Calculated properties

TiRhCoAl (space group P4mm) | MACE-MPA-0 (machine-learned potential) | bulk modulus: 190 GPa
B4PN3 (space group P-43m) | GGA-PBE | bulk modulus: 276 GPa
SnZrSr2O6 (space group C2/m) | MACE-MPA-0+D3(BJ) (machine-learned potential) | bulk modulus: 152 GPa
Ga4AlP5 (space group R3m) | GGA-PBEsol | bulk modulus: 86 GPa
Ni2PtCoSi4 (space group P21/m) | MACE-MPA-0 (machine-learned potential) | bulk modulus: 173 GPa
Ga6As2PSb3 (space group P31m) | MACE-MPA-0 (machine-learned potential) | bulk modulus: 56 GPa
NiIrCoRuSi8 (space group Pmm2) | PET-OMat-S (machine-learned potential) | bulk modulus: 160 GPa
Cs2GeCS (space group P-6m2) | PET-OMAD-S (machine-learned potential) | bulk modulus: 32 GPa
SnMg3Ge2Si2N8 (space group P1) | SevenNet-0 (machine-learned potential) | bulk modulus: 130 GPa
SnGeSi4 (space group Imm2) | GGA-PBE | bulk modulus: 70 GPa
ilmenite-type NbLiO3 | PW91 | bulk modulus: 83 GPa; vs lab value: NbLiO3 (R3c): bulk modulus = 112 GPa
Si6Sn3Ge2C (space group P3) | PET-MAD-S 1.6 (machine-learned potential) | bulk modulus: 79 GPa
CdCa4O5 (space group Immm) | MACE-MPA-0 (machine-learned potential) | bulk modulus: 106 GPa
MgCdZn2O4 (space group Pm) | GGA-PBE | bulk modulus: 114 GPa
ZnHg3MgTe5 (space group Imm2) | PET-OMat-S (machine-learned potential) | bulk modulus: 35 GPa
Cd3Hg2S4Se (space group R3m) | Stillinger-Weber (force field) | bulk modulus: 62 GPa